Calculated properties

At the DFT (r2SCAN) level, an H atom (neighbours Ga at 1.69 Å (which has 2 O), Zn at 1.83 Å (4 O); nearest O at 2.58 and 2.77 Å) at an O vacancy holding one H (charge 0; as H on metal; the missing O was bonded to 2 Ga and 1 Zn; nearest metals Zn at 1.7 Å, Ga at 2.1 Å, Ga at 2.5 Å, Ga at 3.0 Å and Ga at 3.2 Å) in amorphous gallium-zinc oxide (2:1 Ga:Zn) (remark: not checked against measurements; a learned potential made the glass; it may ionize in a larger cell; this form is never the stable one in HSE06) shows a ¹H Fermi contact hyperfine coupling of 109 MHz, a principal hyperfine parameter A_ii of ¹H (smallest in magnitude) of 103 MHz, a principal value of A(¹H) with the second-largest magnitude of 104 MHz and a ¹H A-tensor principal value (largest by absolute value) of 120 MHz.
At the r2SCAN with half a core hole level, an O atom (neighbours Ga at 1.92 Å (which has 5 O), In at 2.04 Å (5 O), In at 2.13 Å (5 O)) in amorphous In-Ga oxide (In:Ga = 2:1) (defect-free, quenched sample 3, 1 eV broadening, energy scale calibrated to ZnO's measured peak) (remark: not checked against measurements; a learned potential made the glass) shows a peak absorption cross section at the oxygen K edge (1st peak out of 5) of 0.79 Mb, a peak absorption cross section at the oxygen K edge (2nd peak out of 5) of 0.86 Mb, an O K-edge XANES intensity at the top of peak 3 of 5 (as a cross section) of 0.89 Mb, an absolute height of the 4th of 5 oxygen K-edge XAS peaks of 0.69 Mb and an absolute height of the 5th of 5 oxygen K-edge XAS peaks of 0.56 Mb.
According to hybrid DFT (HSE06), interstitial hydrogen near the interface between HfO2 and Si(001) (0.7 Å into the amorphous HfO2 from interface 1, the upper (001) face of Si against HfO2, bonded to 1 O at charge +1, bonded to 1 Hf + 1 Si at charge -1) (remark: one site in one model) has a M_tot (spin) for charge state -1 of 0.00 μ_B, a shortest bond length of the H atom, to Si, charge state -1 of 1.730 angstrom and an atomic charge of H in the intrinsic atomic orbital basis, charge state -1 of -0.29 e.
At the HSE06//r2SCAN+rVV10 level, the removal of one surface atom as TiBr4(g) on otherwise bare anatase TiO2(001) slab carrying 7.0 adsorbed HBr per nm² (1.28 nm² cell) (remark: not checked against measurements; a rebuilt layer, which a real surface needn't reach; an upper bound; the starting surface has a lower form) shows an E_removal (easiest site found, any ligands from the surface) of 1.26 eV.
According to r2SCAN+rVV10//rev-vdW-DF2, CH3C(CH2)CH3 adsorbed on HfN(100) exposing both Hf and N atoms (remark: the same calculation in rev-vdW-DF2 missed its lab check) has an E_ad (negative = bound) of -1.37 eV and a reaction energy of formation from gaseous CH4 and gaseous H2 of 2.33 eV.
At the DFT (r2SCAN) level, B on Si's site next to a vacancy of O in Si2N2O (Cmc21) (in its lowest form at each charge) (remark: the supercell may bias an open shell's anisotropy; not checked against measurements) shows a lowest principal elastic dipole moment at charge 0 (positive sign: defect expands the lattice) of -6.4 eV, an intermediate eigenvalue of the elastic dipole tensor in charge state 0 (positive for lattice expansion) of -3.6 eV and a P_1 in the 0 charge state (elastic dipole principal values ordered P_1 ≥ P_2 ≥ P_3, positive for dilatation of the crystal) of 0.4 eV.
According to PBEsol ΔSCF on r2SCAN geometries, an N atom (bonded to 1 N at 1.41 Å and 4 Ti at 2.02 to 2.26 Å; 2.7 Å from the defect's centre; in the electrode's outer plane) at interstitial O (2.3 Å into the electrode from the electrode's outer plane) in a stack of amorphous ZrO2 layer between (001)-oriented TiN electrodes with an additional 5.2 oxygen atoms per square nanometre (remark: atoms' shifts narrowly missed their lab check; one small model of the interface; includes a wider rearrangement of the stack; atoms move off their sites) has a XPS binding-energy shift of N 1s from the same atom's defect-free value of 1.10 eV, a N 1s chemical shift due to initial-state effects, relative to the same atom in the defect-free system of 0.79 eV and a core-hole screening contribution to the N 1s shift with respect to the same atom in the absence of the defect of 0.31 eV.
At the LAK on r2SCAN geometries level, a Ga atom (bonded to 4 O; 3.89 Å from the defect) at interstitial H (charge +1; as a hydroxyl; nearest metals Ga at 2.3 Å, Ga at 2.6 Å, Ga at 2.8 Å, Ga at 2.8 Å and Ga at 2.8 Å) in amorphous indium-gallium oxide (1:5 In:Ga) (remark: such values missed their lab check; a learned potential made the glass) shows a ⁷¹Ga NMR quadrupolar coupling parameter C_Q of 17.3 MHz.
According to DFT (r2SCAN), C on O's site next to a vacancy of O in monoclinic HfO2 (P21/c) (on the O site with 4 Hf neighbours at a mean 2.20 Å and the O site with 3 Hf neighbours at a mean 2.08 Å, net spin 0 μB at charge +2 and 1 μB at charge +1, in a metastable form at charge +1) (remark: it has rearranged away from the named sites; one charge is never the lowest (negative U); from an extrapolated curve; such values missed their lab check) has an E(q = +1, R_eq of q = +2) − E(q = +1, R_eq of q = +1) of 1.07 eV.
At the rev-vdW-DF2 level, the elementary step Al(C2H5)3* + RuF5* → Al(C2H5)3F* + RuF4* on Al/Ru-terminated RuAl(110) (remark: further bonds break past the saddle) shows a TS Ru···F distance (bond cleavage) of 2.19 angstrom, a length of the forming Al-F bond in the transition state of 2.81 angstrom, a ν‡ (magnitude of the imaginary frequency, fixed slab) of 111 cm^-1, a net Bader charge on the adsorbate in the activated complex of -1.93 e and a zero-point energy contribution to the forward activation barrier of 0.01 eV.
According to r2SCAN+rVV10, the band of the antisymmetric C-H stretch of CH2 bonded to C and Ir (one mode per cell) at the reacting site before the step Et* + H* → C2H6 (earlier: C2H6 dissociates at a bond to H) on bare (111)-oriented Ir (1.0 nm² cell) (remark: such values missed their lab check in r2SCAN+rVV10) has a harmonic wavenumber of 3073 cm^-1, an anharmonic frequency (Morse estimate) of 2937 cm^-1 and a harmonic band position after H → D exchange of 2278 cm^-1.
According to hybrid DFT (HSE06), the Mn_Ga defect in beta-Ga2O3 (C2/m, No. 12) (charge -1, spin 5/2, on the Ga site with 6 O at a mean 2.00 Å, about Cs symmetry, nucleus: O with 3 Ga at 1.84 to 2.03 Å and 1 Mn at 2.25 Å, 2.25 Å from the atom with the most spin, mean of 3 alike) has a p contribution to the site's PAW-sphere spin magnetisation of 0.018 electrons.
At the r2SCAN-D4//ωB97X-D3(BJ) level, the gas-phase ligand exchange Ti(N(CH3)2)2Cl2 + Al(CH3)3 → Ti(N(CH3)2)2(CH3)Cl + Al(CH3)2Cl (remark: not checked against measurements) shows an enthalpy of reaction at 298 K of 26.4 kJ mol⁻¹.
According to DFT (r2SCAN), the Zn_Ga-V_As associate in cubic GaAs (net spin 1 μB at charge +1 and 0 μB at charge 0, in a metastable form at charge 0) (remark: one charge is never the lowest (negative U); one charge would lose its carrier to a band; such energies were too low in their lab check) has an E_em^vert (e⁻ capture, initial q = +1) of 0.40 eV and a vertical photoionization energy for hole emission from charge state +1 of 0.56 eV.
According to r2SCAN+rVV10, the etch reaction GaF3(s) + 3 HBr(g) → GaBr3(g) + 3 HF(g) of GaF3 (bulk) (R-3c) has an overall reaction energy per atom removed of 1.36 eV.
According to RPBE at r2SCAN's lattice, the V_Ca-H_i associate in alpha-CaF2 (charge -1, C2v symmetry, local vibrational mode: the 2nd highest of 4, an asymmetric F-H-F stretch) has a harmonic frequency calculated in the 72-atom host supercell with one k-point of 1342 cm^-1.
According to r2SCAN on HSE06 geometries, B on C's site next to Ge on Si's site in 4H-SiC (P63mc) (4H polytype, charge 0, spin 1/2, on the hexagonal site of Si and the quasi-cubic site of C, about C1 symmetry, nucleus: Si with 3 C at 1.89 to 1.90 Å and 1 B at 1.91 Å, 1.91 Å from the atom with the most spin, mean of 2 alike) (remark: the isotropic part lacks core polarization) has a Fermi-contact hyperfine coupling a for silicon-29 of 19.8 MHz and a b(²⁹Si) (A∥ = a + 2b) of 0.53 MHz.
At the HSE06 on r2SCAN+rVV10 geometries level, cubic rocksalt (B1) ZnO with lithium and scandium substituting 16.7% and 16.7% of the cations, respectively (stress-free, one quasi-random Zn32Li8Sc8O48 cell) (remark: not checked against measurements) shows a valence band edge relative to the wurtzite VBM, with levels aligned at the anions of -0.13 eV and an E_CBM − E_CBM(wurtzite), aligned at the anions of 0.57 eV.
At the r2SCAN on HSE06 geometries level, a vanadium atom occupying a silicon lattice site in β-Si3N4 (charge -1, spin 1, about Cs symmetry, nucleus: N with 2 Si at 1.68 Å and 1 V at 1.88 Å, 1.88 Å from the atom with the most spin) (remark: in a test radical the isotropic part was over 25% off the all-electron value) shows an a_iso(¹⁴N) of -3.67 MHz and a dipolar hyperfine coupling T of ¹⁴N (A∥ = A_iso + 2T) of 0.28 MHz.
According to DFT (r2SCAN), Ni migration by the vacancy mechanism in NbC (Fm-3m) (on Nb's site, paired with a vacancy of Nb) (remark: this method missed its lab check; a lower path may be missing) has an activation energy of diffusion at a fixed vacancy concentration of 3.56 eV.
According to optB86b-vdW on r2SCAN geometries, gallium diffusing by the vacancy mechanism in ScAl (Pm-3m, No. 221) (starting from Ga on Sc's site and a vacancy of Sc, whose lowest pair has Ga moved to Al's site) (remark: not checked against measurements; the whole cell distorts, so it may depend on the cell's size; an upper bound; activation energies built on it missed their lab check) has a barrier to long-range 3D migration of 1.30 eV and a highest saddle-point energy for solute jumps, relative to the most stable solute–vacancy pair of 1.02 eV.
At the r2SCAN + one-dimensional multiphonon theory with HSE06 coupling level, interstitial H in cubic BAs (F-43m) (net spin 1 μB at charge 0 and 0 μB at charge -1, in a metastable form at charge 0) (remark: such values missed their lab check badly, and real capture can be far faster) shows a direct non-radiative multiphonon capture cross-section for electrons at 300 K, defect initially in charge state 0 of 8.9e-18 cm².
At the RPBE level, Ti_5 cluster adsorbed on Ag(111) (unreacted with the surface) (remark: the same calculation in r2SCAN+rVV10 missed its lab check) shows an energy difference between heaped or upright and flat-lying structures (former minus latter) of -0.51 eV.
At the level of a mean-field microkinetic model on RPBE//rev-vdW-DF2 (worse than guessing on published processes), a thermal ALD process for Mo2N with a Mo(CO)6 dose, then a NH3 dose, on Mo/N-terminated β-Mo2N(001) (doses: 10 Pa for 2 s then 100 Pa for 10 s, with 5 s purges) (remark: this model missed its lab check; the model lacks some of a nitride's states, so a lack of growth may be false; growth from the precursor alone may be false; the model has no sink for the precursor's carbon, so any that stays limits growth; saturation is unsure, as dense layers rebuild the surface; unlimited, CVD-like growth from an endless supply of gas, off the film's composition, with solid Mo2C favoured; the precursor alone deposits more if its residues can form a compound; not yet steady) shows a net growth per cycle (GPC) of Mo at 200 °C of 28 atoms/nm², a net growth per cycle (GPC) of N at 200 °C of 0.12 atoms/nm², a net growth per cycle (GPC) of Mo at 300 °C of 12 atoms/nm² and a net growth per cycle (GPC) of N at 300 °C of 1.2 atoms/nm².